We ran DFT-HSE06 on nitrogen vacancy near the Si4O5N2/Si(001) interface (3-coordinated site (all Si) in amorphous Si4O5N2, 1.7 Å away from interface 1) (remark: one site in one model; one charge is only metastable; a lower state of another sort isn't counted; this method missed its lab check) and found that its +1/0 CTL with respect to the VBM of Si is 1.25 eV, its depth of the (+1/0) transition level below the Si conduction band edge is -0.13 eV, its trap energy ET − EV for the +1/0 transition, with respect to the a-Si4O5N2 valence band is 3.70 eV and its depth of the (+1/0) defect level below the conduction band edge of amorphous Si4O5N2 is 2.31 eV.